First-principles data

Calculations on polar orthorhombic (Pca21) ZrO2 with Y on 12.5% of the cation sites and compensating vacancies on 3.12% of the O sites (clamped to the polar phase's (001) plane at +2% biaxial strain, in its own lowest orientation, one quasi-random Zr28Y4O62 cell) with r²SCAN+rVV10 (remark: not checked against measurements) yield a theoretical VBM–CBM gap (counting any defect levels) of 3.88 eV. With HSE06 on r²SCAN+rVV10 geometries, we obtain for the polar Pca2₁ phase of HfO2 with 12.5 cat.% Ti (clamped to the polar phase's (111) plane at -2% biaxial strain, in its own lowest orientation, one quasi-random Hf28Ti4O64 cell) (remark: not checked against measurements) a theoretical VBM–CBM gap (counting any defect levels) of 4.69 eV. With DD-PBE0 on r²SCAN+rVV10 geometries, we obtain for a perovskite cell of 8 CaTiO3 units with co-substitution of 2 Ca by Na and 2 Ti by Ta (one quasi-random cell, stress-free, space group P1) (remark: not checked against measurements) a theoretical VBM–CBM gap of 4.09 eV. With HSE06 on r²SCAN+rVV10 geometries, we obtain for Ca/Ta co-substituted Pca2₁ Hf0.5Zr0.5O2 (Ca on 6.25% of cation sites, Ta on 12.5% of cation sites) (stress-free, one quasi-random Hf13Zr13Ta4Ca2O64 cell, uniform polarization reversal through the tetragonal structure) (remark: the tetragonal structure is distorted) a theoretical VBM–CBM gap (at the transition state) of 5.31 eV. Calculations on polar orthorhombic (Pca21) Hf0.5Zr0.5O2 with Be on 3.12% of the cation sites and compensating vacancies on 1.56% of the O sites (clamped to the polar phase's (111) plane at +2% biaxial strain, in its own lowest orientation, one quasi-random Zr16Hf15BeO63 cell) with DFT (r2SCAN) (remark: not checked against measurements) yield a theoretical VBM–CBM gap (counting any defect levels) of 4.32 eV. With HSE06 on r²SCAN+rVV10 geometries, we obtain for h-BN-like Al0.67Sc0.33N with 16.7% Y substitution on the cation sublattice, layers constrained to be planar (clamped to the wurtzite phase's (0001) plane at +3% biaxial strain, one quasi-random Al24Sc16Y8N48 cell) (remark: this method missed its lab check) a theoretical VBM–CBM gap (counting any defect levels) of 2.09 eV. With DFT (r2SCAN), we obtain for antipolar orthorhombic (Pbca) HfO2 with Al on 9.38% of the cation sites and V on 9.38% of the cation sites (stress-free, one quasi-random Hf26Al3V3O64 cell) (remark: not checked against measurements) a theoretical VBM–CBM gap (counting any defect levels) of 1.97 eV. Calculations on antipolar orthorhombic (Pbca) Hf0.5Zr0.5O2 with Ti on 12.5% of the cation sites (clamped to the polar phase's (111) plane at +2% biaxial strain, in its own lowest orientation, one quasi-random Hf14Zr14Ti4O64 cell) with HSE06 on r²SCAN+rVV10 geometries (remark: not checked against measurements) yield a theoretical VBM–CBM gap (counting any defect levels) of 4.46 eV. With DFT (r2SCAN), we obtain for Ca+Sn co-substituted rocksalt AlN (cation-site fractions: 25% Ca, 25% Sn) (stress-free, one quasi-random Al24Ca12Sn12N48 cell) (remark: the same calculation in HSE06 missed its lab check) a theoretical VBM–CBM gap (counting any defect levels) of 2.38 eV. With HSE06 on r²SCAN+rVV10 geometries, we obtain for antipolar orthorhombic Hf0.5Zr0.5O2 (space group Pbca) in which yttrium substitutes for 3.12% of the cations and fluorine for 1.56% of the anions (stress-free, one quasi-random Zr16Hf15YO63F cell) (remark: not checked against measurements) a theoretical VBM–CBM gap (counting any defect levels) of 5.67 eV. Calculations on antipolar orthorhombic (Pbca) Hf0.5Zr0.5O2 (clamped to the polar phase's (101) plane at 0% biaxial strain, in its own lowest orientation, one quasi-random Hf16Zr16O64 cell) with HSE06 on r²SCAN+rVV10 geometries (remark: not checked against measurements) yield a theoretical VBM–CBM gap of 5.64 eV. Calculations on Ba5Ti4O13 (Fmm2, orthorhombic) with DD-PBE0 on r²SCAN+rVV10 geometries yield a theoretical VBM–CBM gap of 3.77 eV. With HSE06 on r²SCAN+rVV10 geometries, we obtain for La/Nb co-substituted Pca2₁ HfO2 (La on 6.25% of cation sites, Nb on 6.25% of cation sites) ((001) film at -2% biaxial strain, one quasi-random Hf28La2Nb2O64 cell, lowest unconstrained path found for polarization reversal in 32 formula units) a theoretical VBM–CBM gap (at the transition state) of 4.53 eV. Calculations on Hf-substituted Zn0.67Mg0.33O in the zinc blende structure, 4.17% of cation sites, charge-balanced by empty cation sites (4.17% of cation sites) (stress-free, one quasi-random Zn28Mg16Hf2O48 cell) with HSE06 on r²SCAN+rVV10 geometries (remark: this method missed its lab check) yield a theoretical VBM–CBM gap (counting any defect levels) of 2.86 eV. With HSE06 on r²SCAN+rVV10 geometries, we obtain for a perovskite cell of 8 BaZrO3 units with co-substitution of 1 Zr by Zn and 2 Ba by La (lowest arrangement found, stress-free, space group P1) (remark: not checked against measurements) a theoretical VBM–CBM gap of 4.44 eV. With HSE06 on r²SCAN+rVV10 geometries, we obtain for a rutile TiO2 supercell (16 formula units) containing 1 oxygen vacancy and 2 In substituting for Ti (lowest arrangement found, stress-free, space group P1) (remark: not checked against measurements; the rutile cell can't hold a distortion that may lower it) a theoretical VBM–CBM gap of 3.69 eV. With HSE06 on r²SCAN+rVV10 geometries, we obtain for polar orthorhombic (Pca21) HfO2 with Sc on 12.5% of the cation sites and compensating vacancies on 3.12% of the O sites (clamped to the polar phase's (111) plane at 0% biaxial strain, in its own lowest orientation, one quasi-random Hf28Sc4O62 cell) (remark: not checked against measurements) a theoretical VBM–CBM gap (counting any defect levels) of 5.41 eV. With HSE06 on r²SCAN+rVV10 geometries, we obtain for wurtzite AlN with Mg on 8.33% of the cation sites and Si on 8.33% of the cation sites ((0001) film at +1% biaxial strain, one quasi-random Al40Mg4Si4N48 cell, uniform polarization reversal through the layered hexagonal structure) a theoretical VBM–CBM gap (at the transition state) of 4.53 eV. Calculations on polar orthorhombic (Pca21) Hf0.5Zr0.5O2 with Mg on 6.25% of the cation sites and compensating vacancies on 3.12% of the O sites ((111) film at 0% biaxial strain, one quasi-random Hf15Zr15Mg2O62 cell, uniform polarization reversal with the polar and spacer layers swapping roles) with HSE06 on r²SCAN+rVV10 geometries yield a theoretical VBM–CBM gap (at the transition state) of 5.43 eV. With DFT (r2SCAN), we obtain for erbium-doped ZrO2, antipolar orthorhombic phase (Pbca), 6.25% of cation sites doped, 1.56% of oxygen sites vacant as compensation (clamped to the polar phase's (001) plane at +2% biaxial strain, in its own lowest orientation, one quasi-random Zr30Er2O63 cell) (remark: not checked against measurements; 4f levels left out) a theoretical VBM–CBM gap (counting any defect levels) of 3.94 eV. With DD-PBE0 on r²SCAN+rVV10 geometries, we obtain for the Ruddlesden–Popper (RP) compound Sr4Zr3O10 ((001) film at -2% biaxial strain, space group P21/c) (remark: not checked against measurements; the Ruddlesden-Popper cell can't hold tilts that may lower it) a theoretical VBM–CBM gap of 5.99 eV. With DFT (LDA), we obtain for polar orthorhombic (Pca21) HfO2 with Ba on 6.25% of the cation sites and compensating vacancies on 3.12% of the O sites (clamped to the polar phase's (111) plane at 0% biaxial strain, in its own lowest orientation, one quasi-random Hf30Ba2O62 cell) (remark: not checked against measurements) a theoretical VBM–CBM gap (counting any defect levels) of 3.78 eV. Calculations on polar orthorhombic (Pca21) Hf0.5Zr0.5O2 with Y on 12.5% of the cation sites and compensating vacancies on 3.12% of the O sites (clamped to the polar phase's (111) plane at +2% biaxial strain, in its own lowest orientation, one quasi-random Hf14Zr14Y4O62 cell) with DFT (PBEsol) (remark: not checked against measurements; the best-oriented polar phase is strongly distorted) yield a theoretical VBM–CBM gap (counting any defect levels) of 3.72 eV. Calculations on antipolar orthorhombic (Pbca) ZrO2 with Nd on 6.25% of the cation sites and compensating vacancies on 1.56% of the O sites (clamped to the polar phase's (111) plane at 0% biaxial strain, in its own lowest orientation, one quasi-random Zr30Nd2O63 cell) with HSE06 on r²SCAN+rVV10 geometries (remark: not checked against measurements; 4f levels left out) yield a theoretical VBM–CBM gap (counting any defect levels) of 4.97 eV.